Calculated properties

According to DFT (r2SCAN), monoclinic Cu2HgGeTe2SSe in Cm (uniaxially strained by -1.2% along [001]) has a frequency of the lowest Γ-point optical mode (negative values denote imaginary frequencies) of 25.22 cm⁻¹.

According to DFT (r2SCAN), tetragonal Ba2ScO3F in P4/nmm has a frequency of the lowest Γ-point optical mode (negative values denote imaginary frequencies) of 45.17 cm⁻¹, a mean high-frequency relative permittivity of 3.620, an orientationally averaged refractive index in the long-wavelength limit of 1.903 and an extraordinary minus ordinary refractive index of -0.050.